## Nb3Se2 (I4/mmm, No. 139), freestanding sheet, 3-layer slab
optB88-vdW results
remark: doubtful
cleavage energy: 0.44 J m⁻²